Relaxed structures from a DFT study of Se on S's site next to interstitial H in MoS2 (P63/mmc); 2H polytype, at the measured lattice

They can include metastable forms, forms that only their symmetry keeps from distorting, and reference structures, such as a clean host or a free molecule. Many lattices were held, and may come from another functional. Learned potentials proposed many of the starting structures, and made any amorphous part.

A supercell with the defect (1 H, 24 Mo, 47 S and 1 Se atoms, charge +1), relaxed in r2SCAN:
73
Lattice="0 10.9777 0 9.507 -5.4889 0 -3.169 0 -12.324" pbc="T T T"
Se -0.003 3.655 -10.921
S 3.167 -1.834 -10.796
S 6.309 -1.83 -10.803
S -1.599 0.887 -10.804
S 1.593 0.887 -10.804
S 4.747 0.913 -10.793
S 3.191 3.659 -10.802
S 6.334 3.655 -10.796
S -1.604 6.421 -10.803
S 1.598 6.42 -10.803
S 4.753 6.402 -10.793
S -0.003 9.139 -10.793
Mo 6.337 -3.662 -9.243
Mo 1.587 -0.928 -9.238
Mo 4.74 -0.919 -9.237
Mo -0.004 1.752 -9.249
Mo 3.162 1.827 -9.243
Mo 6.33 1.835 -9.237
Mo -1.65 4.605 -9.247
Mo 1.641 4.605 -9.246
Mo 4.759 4.569 -9.237
Mo -0.004 7.309 -9.244
Mo 3.169 7.323 -9.237
Mo -1.594 10.05 -9.238
S -0.004 3.651 -7.836
S 3.166 -1.833 -7.679
S 6.315 -1.835 -7.682
S -1.598 0.892 -7.683
S 1.592 0.892 -7.683
S 4.742 0.916 -7.685
S 3.186 3.654 -7.682
S 6.335 3.656 -7.679
S -1.598 6.417 -7.683
S 1.591 6.417 -7.683
S 4.758 6.404 -7.685
S -0.003 9.134 -7.687
H -0.005 3.642 -6.472
S 6.338 -3.654 -4.638
S 1.588 -0.909 -4.637
S 4.755 -0.909 -4.637
S 7.922 -0.906 -4.633
S 0.001 1.834 -4.634
S 3.174 1.835 -4.637
S 6.341 1.837 -4.638
S 1.589 4.583 -4.633
S 4.756 4.58 -4.637
S 7.924 4.58 -4.638
S 0.002 7.329 -4.638
S 3.171 7.327 -4.638
Mo 7.922 -4.568 -3.084
Mo 3.172 -1.822 -3.083
Mo 6.339 -1.825 -3.084
Mo 1.589 0.92 -3.085
Mo 4.759 0.92 -3.085
Mo 7.927 0.925 -3.084
Mo 0.002 3.666 -3.078
Mo 3.174 3.664 -3.084
Mo 6.342 3.665 -3.085
Mo 1.586 6.415 -3.085
Mo 4.755 6.411 -3.085
Mo 0.003 9.156 -3.084
S 6.339 -3.654 -1.53
S 1.587 -0.909 -1.53
S 4.756 -0.91 -1.53
S 7.922 -0.907 -1.53
S 0.001 1.833 -1.53
S 3.173 1.831 -1.533
S 6.341 1.836 -1.53
S 1.585 4.584 -1.533
S 4.759 4.581 -1.533
S 7.924 4.581 -1.53
S 0.002 7.328 -1.53
S 3.171 7.326 -1.53

A supercell with the defect (1 H, 24 Mo, 47 S and 1 Se atoms, charge +1), relaxed in HSE06:
73
Lattice="0 10.9777 0 9.507 -5.4889 0 -3.169 0 -12.324" pbc="T T T"
Se -0.004 3.655 -10.9
S 3.166 -1.835 -10.78
S 6.309 -1.83 -10.785
S -1.599 0.886 -10.786
S 1.591 0.886 -10.786
S 4.746 0.913 -10.776
S 3.19 3.659 -10.785
S 6.333 3.654 -10.78
S -1.606 6.419 -10.785
S 1.597 6.419 -10.785
S 4.752 6.402 -10.776
S -0.004 9.137 -10.776
Mo 6.336 -3.663 -9.242
Mo 1.587 -0.929 -9.239
Mo 4.739 -0.92 -9.238
Mo -0.005 1.751 -9.247
Mo 3.161 1.827 -9.242
Mo 6.329 1.835 -9.237
Mo -1.651 4.605 -9.244
Mo 1.641 4.605 -9.244
Mo 4.759 4.568 -9.237
Mo -0.005 7.308 -9.243
Mo 3.168 7.324 -9.237
Mo -1.596 10.049 -9.239
S -0.005 3.65 -7.847
S 3.165 -1.834 -7.696
S 6.311 -1.835 -7.698
S -1.6 0.889 -7.699
S 1.592 0.889 -7.699
S 4.742 0.915 -7.702
S 3.188 3.654 -7.698
S 6.335 3.655 -7.696
S -1.6 6.419 -7.699
S 1.592 6.419 -7.699
S 4.757 6.404 -7.702
S -0.004 9.134 -7.704
H -0.005 3.639 -6.486
S 6.338 -3.653 -4.621
S 1.589 -0.908 -4.621
S 4.756 -0.908 -4.621
S 7.922 -0.905 -4.618
S 0.002 1.835 -4.618
S 3.175 1.836 -4.62
S 6.341 1.838 -4.621
S 1.59 4.583 -4.617
S 4.757 4.581 -4.62
S 7.924 4.581 -4.621
S 0.003 7.33 -4.621
S 3.172 7.328 -4.621
Mo 7.923 -4.567 -3.085
Mo 3.173 -1.822 -3.084
Mo 6.34 -1.825 -3.084
Mo 1.59 0.921 -3.085
Mo 4.759 0.921 -3.085
Mo 7.927 0.925 -3.085
Mo 0.003 3.667 -3.08
Mo 3.175 3.664 -3.084
Mo 6.343 3.666 -3.084
Mo 1.587 6.416 -3.085
Mo 4.756 6.412 -3.085
Mo 0.004 9.157 -3.085
S 6.34 -3.653 -1.547
S 1.588 -0.907 -1.547
S 4.757 -0.909 -1.547
S 7.924 -0.907 -1.548
S 0.002 1.835 -1.548
S 3.173 1.833 -1.549
S 6.342 1.837 -1.547
S 1.586 4.584 -1.55
S 4.759 4.582 -1.549
S 7.925 4.582 -1.548
S 0.003 7.328 -1.547
S 3.171 7.327 -1.547

A supercell with the defect (1 H, 24 Mo, 47 S and 1 Se atoms, charge +1), relaxed in PBEsol:
73
Lattice="0 10.9777 0 9.507 -5.4889 0 -3.169 0 -12.324" pbc="T T T"
Se -0.005 3.651 -10.922
S 3.165 -1.839 -10.793
S 6.308 -1.835 -10.798
S -1.601 0.883 -10.8
S 1.592 0.883 -10.8
S 4.746 0.909 -10.789
S 3.189 3.654 -10.798
S 6.332 3.65 -10.793
S -1.606 6.415 -10.799
S 1.596 6.415 -10.798
S 4.751 6.397 -10.789
S -0.005 9.133 -10.79
Mo 6.335 -3.667 -9.242
Mo 1.584 -0.934 -9.238
Mo 4.738 -0.923 -9.236
Mo -0.006 1.747 -9.247
Mo 3.16 1.823 -9.242
Mo 6.327 1.83 -9.236
Mo -1.651 4.6 -9.243
Mo 1.639 4.6 -9.243
Mo 4.758 4.566 -9.236
Mo -0.006 7.303 -9.243
Mo 3.169 7.319 -9.236
Mo -1.596 10.044 -9.238
S -0.005 3.644 -7.842
S 3.164 -1.838 -7.681
S 6.311 -1.84 -7.684
S -1.6 0.885 -7.685
S 1.591 0.885 -7.685
S 4.74 0.911 -7.687
S 3.186 3.649 -7.684
S 6.334 3.651 -7.681
S -1.601 6.414 -7.684
S 1.591 6.414 -7.684
S 4.758 6.4 -7.687
S -0.005 9.129 -7.689
H -0.007 3.624 -6.454
S 6.338 -3.649 -4.636
S 1.589 -0.903 -4.636
S 4.757 -0.904 -4.636
S 7.925 -0.902 -4.632
S 0.003 1.842 -4.633
S 3.176 1.841 -4.635
S 6.342 1.843 -4.636
S 1.59 4.587 -4.631
S 4.757 4.585 -4.634
S 7.925 4.585 -4.636
S 0.004 7.334 -4.636
S 3.172 7.332 -4.635
Mo 7.924 -4.563 -3.087
Mo 3.174 -1.817 -3.085
Mo 6.341 -1.82 -3.086
Mo 1.591 0.926 -3.086
Mo 4.76 0.925 -3.086
Mo 7.929 0.93 -3.086
Mo 0.004 3.671 -3.079
Mo 3.175 3.669 -3.084
Mo 6.343 3.671 -3.086
Mo 1.588 6.42 -3.086
Mo 4.757 6.416 -3.086
Mo 0.005 9.162 -3.086
S 6.341 -3.649 -1.535
S 1.588 -0.903 -1.535
S 4.758 -0.904 -1.535
S 7.924 -0.902 -1.535
S 0.002 1.838 -1.536
S 3.174 1.837 -1.536
S 6.343 1.841 -1.535
S 1.588 4.589 -1.536
S 4.759 4.586 -1.536
S 7.926 4.587 -1.535
S 0.003 7.333 -1.535
S 3.172 7.331 -1.535

A supercell with the defect (1 H, 24 Mo, 47 S and 1 Se atoms, charge +1), relaxed in RPBE:
73
Lattice="0 10.9777 0 9.507 -5.4889 0 -3.169 0 -12.324" pbc="T T T"
Se -0.004 3.651 -10.941
S 3.166 -1.838 -10.81
S 6.309 -1.834 -10.816
S -1.6 0.884 -10.818
S 1.593 0.884 -10.818
S 4.747 0.91 -10.806
S 3.19 3.655 -10.816
S 6.333 3.651 -10.81
S -1.604 6.416 -10.817
S 1.597 6.416 -10.816
S 4.752 6.398 -10.806
S -0.004 9.134 -10.807
Mo 6.336 -3.666 -9.244
Mo 1.585 -0.933 -9.239
Mo 4.739 -0.923 -9.238
Mo -0.005 1.748 -9.25
Mo 3.161 1.823 -9.244
Mo 6.328 1.83 -9.238
Mo -1.65 4.601 -9.247
Mo 1.64 4.601 -9.246
Mo 4.758 4.566 -9.238
Mo -0.005 7.304 -9.245
Mo 3.169 7.319 -9.237
Mo -1.595 10.045 -9.239
S -0.004 3.645 -7.829
S 3.165 -1.837 -7.667
S 6.313 -1.839 -7.67
S -1.599 0.887 -7.671
S 1.591 0.886 -7.671
S 4.741 0.912 -7.673
S 3.186 3.65 -7.67
S 6.335 3.652 -7.667
S -1.599 6.414 -7.67
S 1.591 6.414 -7.67
S 4.758 6.401 -7.673
S -0.004 9.13 -7.675
H -0.006 3.627 -6.458
S 6.338 -3.649 -4.65
S 1.588 -0.904 -4.649
S 4.756 -0.905 -4.649
S 7.922 -0.901 -4.646
S 0.002 1.838 -4.646
S 3.175 1.839 -4.649
S 6.341 1.842 -4.649
S 1.59 4.588 -4.645
S 4.757 4.584 -4.648
S 7.924 4.585 -4.65
S 0.002 7.333 -4.65
S 3.172 7.332 -4.649
Mo 7.922 -4.564 -3.084
Mo 3.173 -1.818 -3.083
Mo 6.34 -1.821 -3.083
Mo 1.59 0.925 -3.084
Mo 4.76 0.925 -3.084
Mo 7.927 0.929 -3.083
Mo 0.002 3.671 -3.078
Mo 3.175 3.668 -3.083
Mo 6.343 3.67 -3.084
Mo 1.587 6.42 -3.084
Mo 4.756 6.416 -3.084
Mo 0.004 9.161 -3.084
S 6.34 -3.649 -1.517
S 1.587 -0.904 -1.517
S 4.757 -0.905 -1.517
S 7.923 -0.903 -1.517
S 0.001 1.838 -1.518
S 3.173 1.836 -1.519
S 6.342 1.84 -1.517
S 1.586 4.588 -1.519
S 4.759 4.586 -1.519
S 7.925 4.586 -1.517
S 0.002 7.332 -1.517
S 3.171 7.331 -1.517
